DFT results

* Sm₃Ir in Pnma, (001) surface, Ir-terminated, with Sm beneath: r²SCAN specific surface energy 1.11 J/m²
* SrRh₂Ga₂ in Fddd, (010) surface, Ga-terminated, with SrRh₂ beneath: r²SCAN specific surface energy 1.46 J/m²
* AgTa₂F₁₂ in P1̄, (101) surface, terminated by 2 F, with F beneath: r²SCAN+rVV10 specific surface energy 0.20 J/m²
* Y5Ge3O in P63/mcm, (11-22) surface, ending in Y2Ge over 2 Ge: r²SCAN specific surface energy 1.14 J/m²
* Zn2HfO4 in C2/m, (201) surface, ending in half a plane of O over half a plane of Hf, half a plane of O and Zn: r²SCAN specific surface energy 1.19 J/m²
* BaSi₂O₅ in Pnma, (110) surface, O-terminated, with O and SiO beneath: r²SCAN specific surface energy 1.22 J/m²
* TaVO₄ in C2/m, (010) surface, terminated by half a plane of TaVO₄, with TaVO₄ beneath: r²SCAN+U specific surface energy 1.07 J/m²
* BaSr₂O in Fd3̄m, (111) surface, terminated by half a plane of Sr, with Ba beneath: r²SCAN+rVV10 specific surface energy 0.43 J/m²
* Y₂Al in Pnma, (100) surface, Y-terminated, with Y and Al beneath: r²SCAN specific surface energy 1.26 J/m²
* FeCr₂Te₄ in C2/m, (201̄) surface, Te-terminated, with Cr beneath: r²SCAN specific surface energy 0.29 J/m²
* PdGe₂ in Fm3̄m, (110) surface, PdGe₂-terminated, with PdGe₂ beneath: r²SCAN specific surface energy 0.77 J/m²
* HgCd₄O₅ in C2/m, (101) surface, HgCd₄O₅-terminated, with HgCd₄O₅ beneath: r²SCAN specific surface energy 0.72 J/m²
* Hg5O4Cl2 in Ibam, (130) surface, ending in Cl (out of Hg2Cl) over Cl, HgO2, 2 O, Hg, 2 Hg (out of Hg2Cl) and 2 Hg: r²SCAN specific surface energy 0.33 J/m²
* AgC₂S₂O₆F₆ in P1̄, (010) surface, O-terminated, with F beneath: r²SCAN+rVV10 specific surface energy 0.17 J/m²
* ErZnAl in P6₃/mmc, (101̄2) surface, ZnAl-terminated, with 2 Er beneath: r²SCAN specific surface energy 1.18 J/m²
* tetragonal spinel Cu₂GeO₄, (001) surface, terminated by half a plane of Cu, with 2 O beneath: r²SCAN specific surface energy 1.23 J/m²
* Zn₄Se₃S in R3m, (112̄0) surface, Zn₄Se₃S-terminated, with Zn₄Se₃S beneath: r²SCAN specific surface energy 0.43 J/m²
* C20H12FeN8Pd in P-1, (-111) surface, ending in H over H (out of CH), half a plane of N, half a plane of C, C, half a plane of N, C (out of CH), CH2 and C: r²SCAN+rVV10 specific surface energy 0.35 J/m²
* CaPb3 in Pm-3m, (111) surface, ending in CaPb3 over CaPb3: r²SCAN specific surface energy 0.46 J/m²
* KTlO in C2/m, (311̄) surface, KTlO-terminated, with KTlO beneath: r²SCAN specific surface energy 0.23 J/m²
* Y₆GaBi₂ in P6̄2m, (101̄0) surface, Y-terminated, with Bi beneath: r²SCAN+rVV10 specific surface energy 1.06 J/m²
* Ni2VSn in C2/m, (100) surface, ending in half a plane of Sn over Ni: r²SCAN specific surface energy 1.65 J/m²
* θ-TaN in P-6m2, (0001) surface, ending in half a plane of N over Ta: r²SCAN specific surface energy 3.52 J/m²
* Ti₃TaC₄ in Cmmm, (201) surface, Ti₃TaC₄-terminated, with Ti₃TaC₄ beneath: r²SCAN specific surface energy 1.69 J/m²
* Rh₃In₂S₂ in R3̄m, (0001) surface, terminated by half a plane of In, with S beneath: r²SCAN specific surface energy 0.74 J/m²
* Fe(SO₄)F in C2/c, (001) surface, terminated by half a plane of Fe, with O beneath: r²SCAN+U specific surface energy 0.72 J/m²
* ScHf₆N₈ in Fm3̄m, (110) surface, terminated by half a plane of Hf₄N₄, with ScHf₂N₄ beneath: r²SCAN specific surface energy 2.60 J/m²
* Y₆AsO₁₂ in R3̄, (213̄4) surface, Y₆AsO₁₂-terminated, with Y₆AsO₁₂ beneath: r²SCAN specific surface energy 1.09 J/m²
* Mg₃GeN in Pm3̄m, (111) surface, terminated by half a plane of N, with Mg₃Ge beneath: r²SCAN specific surface energy 1.09 J/m²
* BaY₂O₄ in Pnma, (100) surface, terminated by half a plane of Ba, with O beneath: r²SCAN specific surface energy 0.99 J/m²
* Mg₄NiO₅ in C2/m, (201) surface, terminated by half a plane of Ni, with O beneath: r²SCAN+U specific surface energy 1.53 J/m²
* Si₃C in P4̄m2, (100) surface, terminated by half a plane of SiC, with 2 Si beneath: r²SCAN specific surface energy 1.41 J/m²